Computed values

compound & case & functional & result \\
\hline
CHCHCHCC/θ-CuAl$_2$(001) (Al-terminated) & - & rev-vdW-DF2 & shortest C–Al bond length between adsorbate and surface 1.98 angstrom; shortest C–Cu bond length between adsorbate and surface 2.07 angstrom; maximum C–C bond distance in the adsorbate 1.48 angstrom; C–H bond distance in the adsorbate 1.10 angstrom \\
CHCC surface species on an Al$_3$Ta(110) slab with aluminum termination & - & rev-vdW-DF2 & shortest C–Al bond length between adsorbate and surface 1.98 angstrom; shortest C–Ta bond length between adsorbate and surface 2.30 angstrom; maximum C–C bond distance in the adsorbate 1.40 angstrom; C–H bond distance in the adsorbate 1.10 angstrom \\
CH3C(CH2)CH2 adsorbed on Al-terminated RuAl(100) precovered with 1.9 tmm per nm² & 1.07 nm² cell, tmm: trimethylenemethane & rev-vdW-DF2 & shortest C–Al bond length between adsorbate and surface 2.19 angstrom; maximum C–C bond distance in the adsorbate 1.50 angstrom \\